a shorted capacitor of tetragonal (P4mm) BaTiO3 (001) between Rh(001) electrodes, 17 cation planes thick, ending in BaO, fcc Rh strained to fit the film, abrupt single-domain model, at the interface that the polarization points toward by r2SCAN+rVV10 (remark: not checked against measurements) → areal density of Ba(film)–Rh(electrode) contacts 31.8 per nm², smallest interatomic separation between film-side Ba and electrode-side Rh 3.15 Å, average Ba–Rh contact length (Ba in the film, Rh in the electrode) 3.96 Å